First-principles data

| compound | space group | case | theory | remark | result |
|---|---|---|---|---|---|
| La2Pd3AgP4 | P-4m2, tetragonal | neutral missing palladium atom (v_{Pd}) (4-fold site), 40-atom cell | HSE06 | - | density of electronic states g(E) within roughly 0.4 eV on either side of the Fermi level 0.250 states/eV per atom |
| HfNi2Si2 | I4/mmm, tetragonal | (100) facet, 5.6 Å film | r2SCAN | - | E_surf 2.4 J/m^2 |
| Zr3NbS8 | R-3m | neutral S vacancy (next to 1 Nb and 2 Zr), 24-atom cell | rVV10 | doubtful: the cell, or its vacuum, may be too small for this result | average outward displacement of the defect's nearest neighbors 0.297 Å; maximum host-atom displacement Δr_max 0.432 Å |
| La2Pd2PAsO2 | P4mm, tetragonal | - | MS-B86bl | - | density of electronic states g(E) within roughly 0.4 eV on either side of the Fermi level 0.382 states/eV per atom |
| ScCo2Zn | Cmcm, orthorhombic | - | PBEsol | - | formation energy from the elements -0.2 eV per atom |
| Nb2AuC | R3m, rhombohedral | (11-20) facet, 4.7 Å film | HSE06 | - | workfunction 4.0 eV |
| VSe5 | - | Mo substituting for V in a sheet, 1 in 6 | TM | doubtful | workfunction 4.5 eV |
| Ba2SnBiO6 | Fm-3m, cubic | neutral tin on the bismuth site (Sn_{Bi}), 40-atom cell | r2SCAN | - | average outward displacement of the defect's nearest neighbors -0.085 Å; maximum host-atom displacement Δr_max 0.085 Å |
| Hf3Zr3CN3 | P1, triclinic | titanium substitutional on zirconium (Ti_{Zr}) (next to 2 C and 4 N), 1 in 9 | r2SCAN | - | substitution energy 0.5 eV |
| LaY3N4 | Pm-3m, cubic | - | rSCAN | doubtful: it includes the strain energy of another functional's geometry | mixing enthalpy with respect to Fm-3m LaN and Fm-3m YN 81.08 meV/atom |
| MgPb4S4Se | C2/m, monoclinic | - | PBEsol | without LO-TO splitting | ω_max(Γ) 241 1/cm |
| UNi4In | F-43m, cubic | cadmium substitutional on indium (Cd_{In}), 1 in 4 | PET-OMat-S (machine-learned potential) | - | substitution energy 0.1 eV |